## surface reaction Si$_{2}$H$_{6}$(a) → 2 SiH$_{3}$(a) on Si-terminated TaSi$_{2}$ (10-12) precovered with 6.5 I per square nanometre, cell cross-section 1.53 nm^2
RPBE//rev-vdW-DF2 results
remark: the surface itself rearranges; the layer rearranges into a higher form than its reference, and a lower one may exist; an adsorbed state may be short-lived; the search may have missed a lower arrangement of the layer; no saddle, and the path may rise further
energy of the proposed path's top above the separately adsorbed products: 0.52 eV